## gaseous SiCl3(OSiH3)⁺, doublet, cation of: trichloro(siloxy)silane
ωB97X-D3(BJ) results
largest Cl-Si-O angle (at the central atom): 114 degrees

## gaseous SiCl3(OPh)⁺, doublet, cation of: trichloro(phenoxy)silane
ωB97X-D3(BJ) results
largest Cl-Si-O angle: 107 degrees